Simulation summary

Formula, System, Theory, Remark, "Core-level Co 2p3/2 binding energy (from the Fermi level, calibrated to one measured line) [eV]"
bare Co(0001) surface, "surface Co atom (bonded to 9 Co, and to Cl of the adsorbate; 0.1 Å above the adsorbate-free surface's top heavy atom; one of 7 alike) beside reacted Si2Cl6 (split into Cl3Si2 (on Co) and 3 × Cl (on Co)), coverage 1.19 per nm²", PBEsol ΔSCF on r²SCAN+rVV10 geometries, "its lab check passed, but had no case like this; its calibration, in a metal, may not carry over; other products may be lower; about the mean of a spin-split line", 778.07
Si-terminated bare CoSi2(111) surface (outermost trilayer Si-Co-Si), "surface Co atom (bonded to H and 7 Si, and to B of the adsorbate; 0.4 Å below the adsorbate-free surface's top heavy atom) beside reacted B2H6 (split into B2H5 (on Co and Si) and H (on Co)), coverage 0.91 per nm²", PBEsol ΔSCF on r²SCAN+rVV10 geometries, "its lab check passed, but had no case like this; its calibration, in a metal, may not carry over; other products may be lower", 778.63